Simulation summary

| crystal | space group | method | G [GPa] | Young's modulus of elasticity [GPa] |
|---|---|---|---|---|
| GdCuO2 | Pnma | r²SCAN | 39 | 106 |
| NF3·HF | P-1, triclinic | r²SCAN+rVV10 | 4 | 10 |
| CaYC4 | I4_1/amd, tetragonal | r²SCAN | 42 | 110 |
| monoclinic LaVO4 | - | r²SCAN | 42 | 112 |
| SnMoO2 | C2/m, monoclinic | r²SCAN | 32 | 86 |
| SrNdGaGeO6 | P-1, triclinic | r²SCAN | 90.2 | 234 |
| LiAgHg2CdTe4 | P-42m | r²SCAN+rVV10 | 13 | 36 |
| Gd2W3O12 | Ia-3d, cubic | r²SCAN | 16 | 40 |
| La5InS4 | I4/m, tetragonal | PBEsol | 37 | 95 |
| MgAlTi6N8 | Fm-3m, cubic | r²SCAN | 208 | 499 |
| ScWB4 | Pbam, orthorhombic | r²SCAN | 193 | 457 |
| zinc-blende GeSi | - | r²SCAN | 64 | 153 |
| VWO4 | P-42_1m, tetragonal | r²SCAN+U | 94 | 250 |
| MgSi10N14 | P2_1/m, monoclinic | r²SCAN | 100 | 250 |
| Al3AsS6 | P63 | r²SCAN | 11 | 28 |
| Ti10GeSi5 | I422, tetragonal | r²SCAN | 85 | 213 |
| BiSiSe3 | R-3, rhombohedral | r²SCAN+rVV10 | 15 | 37 |
| VF2 | P-3m1, trigonal | r²SCAN+U+rVV10 | 27 | 68 |
| Li3BO | R-3m, rhombohedral | r²SCAN | 40 | 91 |
| MgAl2SiF12 | R-3, rhombohedral | r²SCAN | 51 | 113 |
| delafossite CuCoO2 | - | r²SCAN+U | 74 | 199 |
| Fe4RuSi5 | R-3m | PBEsol | 115 | 301 |
| Sc2OsB2 | Cmmm, orthorhombic | r²SCAN | 119 | 294 |
| CIPS (CuInP2S6) | Cc, monoclinic | r²SCAN+rVV10 | 21 | 52 |